Crystal; Symmetry; System; Method; Remark; Theoretical band gap [eV]
ZrPtSi; P-62m; (10-10) surface, 15.1 Å film; PBEsol; -; 0.00
IrGa2O6(100); Pnnm; slab thickness = 9.0 Å; HSEsol+SOC; -; 0.00
Y2ZnIn; Fm-3m; (110) surface, 10.3 Å film; TM; -; 0.00
TaNbGe(001); Pnma; slab thickness = 8.4 Å; HSE03; -; 0.00
Fe2TlSe2(100); I4/mmm; slab thickness = 7.2 Å; PBEsol; -; 0.00
Li2RaSnSe4; I-42m; -; DD-r2SCANH; -; 3.01
HfNbTaTiC4; P-1; -; HSE06; -; 0.00
PbCdSn2S4; Pm; sheet, 2 layers; r2SCAN+rVV10; doubtful: the gap is so narrow that the bands may be crossed or inverted; 0.04